Within DFT-HSE06, a Si atom (bonded to 2 O at 1.60 to 1.62 Å and 2 N at 1.67 to 1.80 Å; bonded to the added O; 0.8 Å into the amorphous Si3N4 from the interface) at a Si dangling bond (backed by two N and one O) with added O (charge -1; 0.1 Å into the amorphous Si3N4 from the interface) in a stack of SiO2 on Si3N4 (remark: one small model of the interface; a lower structure may be missing) is found to have an intrinsic-atomic-orbital (IAO) charge of Si (ground state) of 1.65 e.
Within HISS, Cu on Zn's site in wurtzite ZnO [P63mc] (net spin 2 μB at charge +1 and 1 μB at charge 0) (remark: such barriers missed their lab check, and real ones can be far lower) is found to have a classical capture barrier from the configuration-coordinate curves (hole capture at charge 0) of 0.09 eV.
Ti migration by the interstitial mechanism in V2N [P-31m] was studied in RPBE on r2SCAN geometries (remark: not checked against measurements; a lower path may be missing), where its migration barrier (in all three dimensions) equals 1.49 eV, its solution energy at the highest saddle (against bulk Ti) equals 6.16 eV and its migration barrier as a true interstitial, never resting on a host atom's site equals 0.87 eV.
Within DFT-HSE06, the nitrogen-nitrogen pair (N_B–N_B) in h-boron nitride [P63/mmc] (at the measured lattice, charge -1, spin 1/2, about C1 symmetry, nucleus: N with 2 N at 1.42 Å, part of the defect and with the most spin) (remark: a lower, rearranged state exists) is found to have a net p spin on the atom (in its PAW sphere) of 0.433 electrons.
The band of the rock of CH3 bonded to Si (mixed with the bend of NH bonded to two Si; the 3rd highest in wavenumber of 3 such; one mode per cell) at the reacting site after the step N-H* + SiMe3Cl → N-SiMe3* + HCl on β-Si3N4(0001) with surface densities of 6.0 nm⁻² for NH2 and 6.0 nm⁻² for NH (lateral cell size 1.5 nm²) was studied in r2SCAN+rVV10 (remark: such values missed their lab check in r2SCAN+rVV10; the product may have lower forms; less sure, as it couples to atoms that were held), where its harmonic wavenumber equals 667 cm-1 and its harmonic wavenumber with D in place of H equals 500 cm-1.
Within r2SCAN+rVV10, one triplet O2 molecule in vitreous HfAl2O5 (at one cell's bottleneck, in a ring of 3 Al, 1 Hf and 4 O atoms, centred 1.84 Å from the nearest atom of the undisturbed glass, closest contact O to O 2.11 Å, at the transition state) (remark: a learned potential made the glass; bonds of the glass change; the search can miss sites where the gas takes an electron or reacts; for the intact gas, which may also react with the glass; the gas is partly an ion, which semilocal DFT favours; some of the gas's spin passes to the glass; another electronic state may be lower; a lower path may be missing) is found to have a harmonic wavenumber of the guest with the glass held still (highest mode) of 1050 cm-1, a harmonic wavenumber of the guest with the glass held still (2nd highest mode) of 430 cm-1, a harmonic wavenumber of the guest with the glass held still (3rd highest mode) of 380 cm-1, a harmonic wavenumber of the guest with the glass held still (4th highest mode) of 340 cm-1 and a harmonic wavenumber of the guest with the glass held still (5th highest mode) of 230 cm-1.
Within HSE06 on r2SCAN geometries, substitutional Ca on the Ga site at a mixed-type threading dislocation with b = a + c in hexagonal GaN (gallium nitride) [P63mc] (1/3⟨11-23⟩(1-100) slip system, dislocation line along [0001], lowest-energy core configuration found, 1 defect per 10.4 Å of dislocation length) (remark: not checked against measurements) is found to have a most stable charge state (at the core, Fermi level at mid-gap) of -1 e, a most stable charge state (in the bulk, Fermi level at mid-gap) of -1 e, a transition level above the bulk valence band (+1/0, at the core) of 1.06 eV, a transition level above the bulk valence band (0/-1, at the core) of 1.44 eV, a transition level above the bulk valence band (+1/0, in the bulk) of 0.03 eV and a transition level above the bulk valence band (0/-1, in the bulk) of 0.25 eV.
The reaction Al(CF3COO)2* + F* + CF3COOH(g) → Al(CF3COO)3* + HF(g) at a top Al atom (originally bonded to 3 O and 3 F) on fluorinated α-Al2O3(0001) with 15.3 F/nm² (lateral cell area of 1.37 nm²) was studied in HSE06-D3(BJ)//r2SCAN+rVV10 (remark: not checked against measurements; a state may be metastable), where its reaction energy of the ligand's uptake equals -0.27 eV.
the reaction HI* → H* + I* on Ir(111) precovered with 13.6 F per nm² (1.03 nm² cell) was studied in harmonic transition-state theory on r2SCAN+rVV10//rev-vdW-DF2 (remark: the same calculation in rev-vdW-DF2 missed its lab check on clean surfaces' barriers), where its log10 of the backward rate constant in s⁻¹ (300 °C, per site at unit coverages) equals 6.1.
Within HSE06 on r2SCAN geometries, an O atom (bonded to 3 Ga; 2.83 Å from the defect) at an O vacancy holding one H (charge -1; as H on metal; the missing O was bonded to 3 Ga; nearest metals Ga at 1.4 Å, Ga at 1.7 Å, Ga at 2.1 Å, Ga at 3.1 Å and Ga at 3.5 Å) in amorphous-phase Ga2O3 (remark: such values missed their lab check; a learned potential made the glass; metals trap two of the electrons) is found to have a quadrupole coupling C_Q of ¹⁷O of 5.20 MHz.
Within PBEsol on r2SCAN geometries, a single interstitial Co atom in a-LaAlO3 (in charge state +3, EF = (E_VBM + E_CBM)/2, averaged over the most favourable site per cell) (remark: not checked against measurements; a learned potential made the glass) is found to have a solution energy (against bulk Co) of 2.50 eV and a solution energy (against a free Co atom) of -3.32 eV.
the entrance-channel complex of the protolysis HfI4(g) + CH3C(O)OH(g) → Hf(CH3C(O)O)I3(g) + HI(g) (S = 0) was studied in ωB97X-D3(BJ), where its Hf-I distance (bond that the reaction breaks) equals 2.74 Å, its Hf-I Mayer bond order (bond that the reaction breaks) equals 0.94, its H-O distance (bond that the reaction breaks) equals 0.99 Å, its H-O Mayer bond order (bond that the reaction breaks) equals 0.87, its Hf-O distance (bond that the reaction forms) equals 2.20 Å and its Hf-O Mayer bond order (bond that the reaction forms) equals 0.40.
Within HSE06 at r2SCAN's lattice, the boron-yttrium pair (B_Al–Y_Al) in 2H-aluminum nitride (charge -1, Cs symmetry, local vibrational mode: the highest of 3, mainly a stretch of N-B) is found to have a harmonic wavenumber of 986 cm-1.
perovskite CaTiO3 with 1 W for Ti and 1 Ca vacancy in 8 formula units (lowest arrangement found, stress-free, space group P1, pseudocubic axes a ≤ b ≤ c, single domain at 0 K and fixed strain) was studied in r2SCAN+rVV10 with PBEsol's Born charges and ε∞ (remark: this method missed its lab check; the perovskite cell's tilts and polarity may come from its cation order; the cell is polar, so this may be a frozen ferroelectric's response; r2SCAN+rVV10 overestimates undoped CaTiO3's permittivity), where its permittivity between fields of ±1 MV/cm (along b) equals 153, its polarization induced by 1 MV/cm (along b, in the stiffer sense) equals 8.89 μC/cm², its energy density stored at 1 MV/cm (along b, in the stiffer sense) equals 3.96 J/cm³, its polarization induced by 1 MV/cm (along b, in the softer sense) equals 18.02 μC/cm² and its energy density stored at 1 MV/cm (along b, in the softer sense) equals 8.72 J/cm³.
Within HSE06-D3(BJ)//r2SCAN+rVV10, the reaction O-H* + GeCl4 + NH3 → O-GeCl3* + NH3·HCl (first ligand exchange) on α-cristobalite SiO2(101) slab with 4.9 single Si–OH groups per square nanometer of surface (periodic cell with a 1.63 nm² cross section) (remark: not checked against measurements) is found to have a co-adsorption energy of both molecules before reaction (negative if bound) of -1.29 eV and a reaction energy (from the separated reactants to the adsorbed products, before desorption) of -1.78 eV.
Within ωB97M-V//r2SCAN+rVV10, the reaction Li* + F* + Hdmae(g) → Li vacancy + Li(dmae)(g) + HF(g) (dmae = 2-dimethylaminoethoxide) at a top Li atom (originally bonded to 5 F) on LiF (100) (lateral cell area of 1.18 nm²) (remark: r2SCAN+rVV10 missed its lab check on which materials etch) is found to have an overall reaction energy per atom removed of 4.43 eV.
Within DFT-HSE06, interstitial H in amorphous SnO2 (156-atom sample no. 1, Fermi level at the conduction band minimum, against ½H2) (remark: a learned potential made the glass; not checked against measurements; includes a lasting rearrangement of the glass) is found to have a formation energy at the most stable site (charge -1, as a hydroxyl beside two trapped electrons) of -0.66 eV.
ZnTe (F-43m) with Sb on 6.25% of the Te sites (1.1×10²¹ cm⁻³) (periodic array of neutral dopants, at the undoped r2SCAN+rVV10 lattice, no spin-orbit coupling) was studied in LAK on r2SCAN geometries (remark: the same calculation in HSE06 missed its lab check; the mass is rough, as the band is strongly mixed), where its optical effective mass of the holes equals 0.536 m_e and its unscreened plasma energy equals 1.69 eV.
An unsupported 3.1-nm-thick nanosheet with (110) faces, made of cubic PtAl [P213] (thickness 54 atomic layers, aluminum outermost on each face, cut 0.65 Å above the subsurface Al/Pt layer, 300 K, current flow in the [001] direction, resolved by atomic-sphere projection) was studied in DFT-r2SCAN, where its share of the ballistic conductance (layer 31 from the top, Al) equals 0.2 %, its share of the ballistic conductance (layer 32 from the top, Al/Pt) equals 1.8 %, its share of the ballistic conductance (layer 33 from the top, Pt) equals 1.6 %, its share of the ballistic conductance (layer 34 from the top, Pt) equals 1.6 %, its share of the ballistic conductance (layer 35 from the top, Al/Pt) equals 1.9 % and its share of the ballistic conductance (layer 36 from the top, Al) equals 0.2 %.
the reaction SiH3Cl* → SiH3* + Cl* on Si-terminated PtSi(011) (axes b < a < c) precovered with 6.3 Cl per nm² (simulation cell of 1.58 nm² in the surface plane) was studied in harmonic transition-state theory on rev-vdW-DF2 (remark: this method missed its lab check on clean surfaces' barriers; the surface itself rearranges), where its log10 of the forward rate constant in s⁻¹ (200 °C) equals -8.4, its log10 of the forward rate constant in s⁻¹ (300 °C) equals -5.0, its log10 of the forward rate constant in s⁻¹ (400 °C) equals -2.5 and its log10 of the reaction probability per collision from the gas (300 °C, if the layer doesn't block it) equals -18.6.
Within harmonic transition-state theory on rev-vdW-DF2, bond cleavage in CHNH* to yield CH* and NH* on the Si-terminated HfSi(210) slab (bulk cell with b < c < a) (remark: this method missed its lab check on barriers) is found to have a log10 of the forward rate constant in s⁻¹ (200 °C) of 3.5, a log10 of the forward rate constant in s⁻¹ (300 °C) of 5.3, a log10 of the forward rate constant in s⁻¹ (400 °C) of 6.5 and a log10 of the backward rate constant in s⁻¹ (300 °C, per site at unit coverages) of -4.6.
Within rev-vdW-DF2, CH3NH* on Al-terminated D0₂₃ (tI16) ZrAl3(110) is found to have a shortest bond from adsorbate N to surface Al of 1.99 Å, a C-H bond length within the adsorbate of 1.10 Å, a C-N bond length within the adsorbate of 1.49 Å and a N-H bond length within the adsorbate of 1.03 Å.
Within ωB97X-D3(BJ), the transition state of the gas-phase protolysis SiHCl3 + PH3 → PH2SiCl3 + H2 (singlet path) is found to have a H-H distance (forming bond) of 1.18 Å and a H-H Mayer bond order (forming bond) of 0.27.
Within PBEsol ΔSCF on HSE06 geometries, a Ga atom (bonded to 2 N at 2.18 to 2.21 Å with an angle of 94°; 2.6 Å from the defect's centre; 0.2 Å into the GaN from the interface at the Ga face (0001) of GaN) at an N vacancy with added O (charge -1; 1.4 Å into the GaN from the interface at the Ga face (0001) of GaN) in a stack of SiO2/GaN stack with interfaces on the polar GaN faces (remark: atoms' shifts narrowly missed their lab check; one small model of the interface) is found to have a core-level Ga 2p binding-energy shift (relative to the mean line inside the GaN without the defect) of -1.12 eV, an initial-state part of the Ga 2p shift (relative to the mean line inside the GaN without the defect) of -1.30 eV and a final-state (screening) part of the Ga 2p shift (relative to the mean line inside the GaN without the defect) of 0.18 eV.
Ar trapped at a vacancy of Si in RhSi [Pnma] (Ar next to 6 Rh and 4 Si) was studied in PBEsol on rescaled r2SCAN geometries (remark: not checked against measurements; the small cell strains the interstitial, raising its energy), where its binding energy of interstitial Ar to the vacancy (positive if they attract, without zero-point energy) equals 4.69 eV and its binding energy of interstitial Ar to the vacancy (positive if they attract, with zero-point energy from r2SCAN) equals 4.69 eV.
Within DFT-HSE06, F_O in amorphous In-Ga-Zn-O (In:Ga:Zn = 5:1:3) (O site with Zn–O bonds of 1.99 and 2.12 Å and In–O bonds of 2.08 and 2.19 Å before substitution) (remark: a learned potential made the glass; not checked against measurements; one site in one model; one of its charges may have a lower form; may include the glass's own relaxation; in a larger cell the conduction band may take its electrons) is found to have a transition level below conduction band (+1/-1) of -0.89 eV.
Within transition-state theory with Eckart tunneling on r2SCAN-D4//ωB97X-D3(BJ), the gas-phase insertion MoH2(EtCp)2 + SiH2 → MoH(EtCp)2(SiH3) (remark: the same calculation in ωB97M-V missed its lab check on rates; in ωB97M-V at 300 °C it's limited by collisions, so only an upper bound; overstated, as the saddle lies below the reactants; may be far slower at low pressure) is found to have a log10 of the rate constant in cm³ molecule⁻¹ s⁻¹ (100 °C, high-pressure limit) of -9.4, a log10 of the rate constant in cm³ molecule⁻¹ s⁻¹ (200 °C, high-pressure limit) of -9.3, a log10 of the rate constant in cm³ molecule⁻¹ s⁻¹ (300 °C, high-pressure limit) of -9.3 and a log10 of the rate constant in cm³ molecule⁻¹ s⁻¹ (400 °C, high-pressure limit) of -9.2.
Within r2SCAN on PBEsol geometries, randomly distributed Co_Cu substitutional defects in tetragonal CuAl2 (copper dialuminide) [I4/mcm] (Cu-site fraction 9%, overall site fraction 2.9/100) is found to have a density of states at the Fermi level of 0.35 states/(eV atom).
Within DFT-HSE06, a ruthenium substitutional on aluminum in cubic ordered In0.25Al0.75As [P-43m] (alloy with an ordered atomic arrangement) is found to have a distance from the Ru atom to its nearest neighbour, As (charge +1) of 2.38 Å, a displacement of the Ru atom from the lattice site (charge +1) of 0.01 Å, a distance from the Ru atom to its nearest neighbour, As (charge 0) of 2.41 Å, a displacement of the Ru atom from the lattice site (charge 0) of 0.04 Å, a distance from the Ru atom to its nearest neighbour, As (charge -1) of 2.44 Å and a displacement of the Ru atom from the lattice site (charge -1) of 0.00 Å.
a single Ta adatom on a MoTe2 monolayer was studied in DFT-PBEsol (remark: the same calculation in r2SCAN+rVV10 missed its lab check on barriers; a closer site of lower spin may have been missed; the adatom is metastable, as it's lower once it enters or rearranges the surface; it may sink or react before it hops), where its hopping diffusion barrier in the easiest direction equals 0.680 eV.
gaseous Se(OH)(OtBu) (name: (tert-butoxo)(hydroxo)selenium) was studied in ωB97M-V//ωB97X-D3(BJ) (remark: not checked against measurements), where its vertical ionization energy equals 8.56 eV, its adiabatic ionization energy equals 8.07 eV and its adiabatic electron affinity equals 0.70 eV.
The tungsten-hydrogen pair (W_Hf–H_i) in monoclinic hafnium oxide [P21/c] (total magnetization (μB): 2 for q = -1, 1 for q = -2, metastable minimum for q = -1) was studied in DFT-HSE06 (remark: the host also self-traps holes; such barriers missed their lab check, and real ones can be far lower), where its Marcus capture barrier (hole capture at charge -2) equals 2.31 eV.